Simulation summary

We ran rev-vdW-DF2 on free-standing 2H-phase WSe2 monolayer with one Se atom replaced by N2 (remark: the same atoms are lower as another defect; a lower bound, as the guest's own compounds aren't counted; not checked against measurements) and found that its formation energy when neutral (W-rich, with N from N2 gas) is 2.25 eV and its formation energy when neutral (Se-rich, with N from N2 gas) is 2.99 eV.

We ran r²SCAN+rVV10 on Sc_W in free-standing monolayer 2H-WS2 (remark: a lower bound, as the guest's own compounds aren't counted; not checked against measurements) and found that its formation energy when neutral (W-rich, with Sc from hcp Sc) is 0.00 eV and its formation energy when neutral (S-rich, with Sc from hcp Sc) is -2.55 eV.

When S adatom defect on a suspended 1T-HfS2 monolayer is calculated with rev-vdW-DF2 (remark: not checked against measurements), the formation energy when neutral (from α-S) is 0.82 eV, the formation energy when neutral (Hf-rich) is 3.17 eV and the formation energy when neutral (S-rich) is 0.82 eV.

When Mo_S–V_S complex with both defects in the same S plane of free-standing monolayer 2H-MoS2 is calculated with rev-vdW-DF2 (remark: not checked against measurements), the formation energy when neutral (from bcc Mo and α-S) is 7.57 eV, the formation energy when neutral (Mo-rich) is 4.90 eV and the formation energy when neutral (S-rich) is 10.25 eV.

We ran r²SCAN+rVV10 on SH on P's site in free-standing monolayer phosphorene (remark: not checked against measurements) and found that its formation energy when neutral (from α-S, H2 gas and black P) is 0.35 eV and its formation energy when neutral (with P from the monolayer itself and the rest from the elements) is 0.44 eV.

When an S atom at an interstitial site inside a suspended 1T-ZrS2 monolayer is calculated with HSE06 (remark: the same atoms are lower as another defect; depends on the cell's size; not checked against measurements), the formation energy when neutral (from α-S) is 3.09 eV, the formation energy when neutral (Zr-rich) is 5.74 eV and the formation energy when neutral (S-rich) is 3.09 eV.

We ran rev-vdW-DF2 on C adatom defect on a suspended 1T-PtSe2 monolayer (remark: depends on the cell's size; the same atoms are lower as another defect; not checked against measurements) and found that its formation energy when neutral (from graphite) is 4.04 eV.

When substitutional V on the Mo site in freestanding monolayer 2H-MoTe2 is calculated with r²SCAN+rVV10 (remark: not checked against measurements), the formation energy when neutral (from bcc V and bcc Mo) is 0.06 eV.

We ran r²SCAN+rVV10 on N_S in free-standing monolayer 1T-PtS2 (remark: not checked against measurements) and found that its formation energy when neutral (from N2 gas and α-S) is 3.00 eV.

When N on Se's site beside a vacancy of Se across the layer in free-standing monolayer 2H-MoSe2 is calculated with rev-vdW-DF2 (remark: a lower bound, as the guest's own compounds aren't counted; not checked against measurements), the formation energy when neutral (Mo-rich, with N from N2 gas) is 1.26 eV and the formation energy when neutral (Se-rich, with N from N2 gas) is 3.11 eV.

We ran r²SCAN+rVV10 on the Y adatom defect in free-standing monolayer h-BN (remark: not checked against measurements) and found that its formation energy when neutral (from hcp Y) is 3.64 eV.

When interstitial Cl inside the layer in free-standing monolayer BiOCl is calculated with rev-vdW-DF2 (remark: the same atoms are lower as another defect; not checked against measurements), the formation energy when neutral (from Cl2 gas) is 4.63 eV.